Calculated properties

Calculations on an ultrathin sheet of SiPH$_6$F with r2SCAN (remark: doubtful) yield an IP of 7.28 eV.
Calculations on an ultrathin sheet of Sc$_2$SnSe$_4$ with PBEsol (remark: doubtful) yield an IP of 5.41 eV.
Calculations on a two-dimensional structure of Tl2Ga2SeSTe2 with PBE (remark: doubtful) yield an IP of 5.11 eV.
Calculations on an ultrathin sheet of MnCdCl$_4$ (+1% in-plane uniaxial strain perpendicular to the shortest lattice vector) with PBE+U yield an IP of 7.26 eV.